DFT results

| formula | space group | method | result |
|---|---|---|---|
| orthorhombic Mg3IrBi | Pmma, No. 51 | r2SCAN | formation energy -0.26 eV per atom |
| tetragonal CuAu2Zn | P4/mmm, No. 123 | r2SCAN | permittivity at 633 nm (ε1) -13; permittivity at 633 nm (ε2) 5.0 |